Calculated properties

Task: estimate the r²SCAN result for Hf₂Pd₅Pt₅ (C2/m, #12).
Answer: formation energy -0.73 eV per atom

Q: What does r²SCAN give for CaPd₆In (P6̄m2, #187)?
A: The states at the Fermi level per eV per atom of its element (Ca 3d) is 0.16, the states at the Fermi level per eV per atom of its element (Pd 4d) is 0.68, the states at the Fermi level per eV per atom of its element (In 5s) is 0.10 and the states at the Fermi level per eV per atom of its element (In 5p) is 0.26.